Computed values

* NiYP2 (I-4m2): DFT (r2SCAN) plasma frequency 4.49 eV, rms Fermi velocity 6.38 ×10⁵ m/s, resistivity times mean free path 16.0 ×10⁻¹⁶ Ω m², lowest plasma frequency 4.44 eV, highest plasma frequency 4.59 eV, resistivity times mean free path along best axis 13.9 ×10⁻¹⁶ Ω m²
* Pb2Mg3Ba (C2/m): DFT (r2SCAN) plasma frequency 2.00 eV, rms Fermi velocity 4.01 ×10⁵ m/s, resistivity times mean free path 55.8 ×10⁻¹⁶ Ω m², lowest plasma frequency 1.60 eV, highest plasma frequency 2.48 eV, resistivity times mean free path along best axis 42.2 ×10⁻¹⁶ Ω m²
* GaPt3Sr2Ge4 (P-4m2): DFT (r2SCAN) plasma frequency 4.95 eV, rms Fermi velocity 7.23 ×10⁵ m/s, resistivity times mean free path 15.0 ×10⁻¹⁶ Ω m², lowest plasma frequency 3.28 eV, highest plasma frequency 5.60 eV, resistivity times mean free path along best axis 12.0 ×10⁻¹⁶ Ω m²
* FeVB (Pmma): DFT (r2SCAN) plasma frequency 2.21 eV, rms Fermi velocity 1.74 ×10⁵ m/s, resistivity times mean free path 20.0 ×10⁻¹⁶ Ω m², lowest plasma frequency 1.33 eV, highest plasma frequency 3.10 eV, resistivity times mean free path along best axis 10.9 ×10⁻¹⁶ Ω m²
* Ni2MgSi2 (I4/mmm): DFT (r2SCAN) plasma frequency 5.42 eV, rms Fermi velocity 5.76 ×10⁵ m/s, resistivity times mean free path 10.0 ×10⁻¹⁶ Ω m², lowest plasma frequency 5.37 eV, highest plasma frequency 5.53 eV, resistivity times mean free path along best axis 9.72 ×10⁻¹⁶ Ω m²
* VLa2N3 (C2/c): DFT (r2SCAN) plasma frequency 1.55 eV, rms Fermi velocity 2.24 ×10⁵ m/s, resistivity times mean free path 49.3 ×10⁻¹⁶ Ω m², lowest plasma frequency 0.96 eV, highest plasma frequency 1.80 eV, resistivity times mean free path along best axis 37.2 ×10⁻¹⁶ Ω m²
* Pt8Te (I4/mmm): DFT (r2SCAN) plasma frequency 4.56 eV, rms Fermi velocity 3.69 ×10⁵ m/s, resistivity times mean free path 9.66 ×10⁻¹⁶ Ω m², lowest plasma frequency 4.36 eV, highest plasma frequency 4.94 eV, resistivity times mean free path along best axis 8.34 ×10⁻¹⁶ Ω m²
* AuNi2Sc8 (C2/m): DFT (r2SCAN) plasma frequency 2.07 eV, rms Fermi velocity 2.12 ×10⁵ m/s, resistivity times mean free path 25.9 ×10⁻¹⁶ Ω m², lowest plasma frequency 1.13 eV, highest plasma frequency 2.96 eV, resistivity times mean free path along best axis 13.8 ×10⁻¹⁶ Ω m²
* Nb2Sc3C4 (C2/m): DFT (r2SCAN) plasma frequency 2.51 eV, rms Fermi velocity 3.01 ×10⁵ m/s, resistivity times mean free path 25.3 ×10⁻¹⁶ Ω m², lowest plasma frequency 1.98 eV, highest plasma frequency 2.97 eV, resistivity times mean free path along best axis 19.8 ×10⁻¹⁶ Ω m²
* InAg2CaF8 (P2/m): DFT (r2SCAN) plasma frequency 0.36 eV, rms Fermi velocity 0.60 ×10⁵ m/s, resistivity times mean free path 256 ×10⁻¹⁶ Ω m², lowest plasma frequency 0.22 eV, highest plasma frequency 0.52 eV, resistivity times mean free path along best axis 135 ×10⁻¹⁶ Ω m²
* NiZrHfP (P2_1/m): DFT (r2SCAN) plasma frequency 2.98 eV, rms Fermi velocity 3.49 ×10⁵ m/s, resistivity times mean free path 21.2 ×10⁻¹⁶ Ω m², lowest plasma frequency 1.81 eV, highest plasma frequency 4.21 eV, resistivity times mean free path along best axis 11.8 ×10⁻¹⁶ Ω m²
* La12SnSi5 (Immm): DFT (r2SCAN) plasma frequency 1.06 eV, rms Fermi velocity 1.39 ×10⁵ m/s, resistivity times mean free path 66.9 ×10⁻¹⁶ Ω m², lowest plasma frequency 1.00 eV, highest plasma frequency 1.14 eV, resistivity times mean free path along best axis 59.8 ×10⁻¹⁶ Ω m²
* GaNiYGe2 (Cmmm): DFT (r2SCAN) plasma frequency 4.39 eV, rms Fermi velocity 5.72 ×10⁵ m/s, resistivity times mean free path 16.0 ×10⁻¹⁶ Ω m², lowest plasma frequency 2.79 eV, highest plasma frequency 5.02 eV, resistivity times mean free path along best axis 12.3 ×10⁻¹⁶ Ω m²
* Ir2Ni4Co3 (C2/m): DFT (r2SCAN) plasma frequency 4.47 eV, rms Fermi velocity 3.39 ×10⁵ m/s, resistivity times mean free path 10.8 ×10⁻¹⁶ Ω m², lowest plasma frequency 4.31 eV, highest plasma frequency 4.65 eV, resistivity times mean free path along best axis 10.1 ×10⁻¹⁶ Ω m²
* Ni6CaGe4 (P-6m2): DFT (r2SCAN) plasma frequency 3.16 eV, rms Fermi velocity 3.39 ×10⁵ m/s, resistivity times mean free path 18.9 ×10⁻¹⁶ Ω m², lowest plasma frequency 2.85 eV, highest plasma frequency 3.71 eV, resistivity times mean free path along best axis 14.1 ×10⁻¹⁶ Ω m²
* Sn2NiHf6 (P-62m): DFT (r2SCAN) plasma frequency 4.13 eV, rms Fermi velocity 4.62 ×10⁵ m/s, resistivity times mean free path 13.6 ×10⁻¹⁶ Ω m², lowest plasma frequency 1.95 eV, highest plasma frequency 6.60 eV, resistivity times mean free path along best axis 5.48 ×10⁻¹⁶ Ω m²